DFT (PBEsol) predicts that the (100) surface of CuMgS2 (C2/m) (13.3 Å film) has a surface energy σ of 0.49 J/m^2.
DFT (PBE) predicts that a neutral Cu antisite on the Al site (Cu_Al) in AlCu (#12) (36-atom cell) (remark: doubtful) has an electronic density of states near the Fermi level (within about 0.4 eV) of 0.336 states/eV per atom.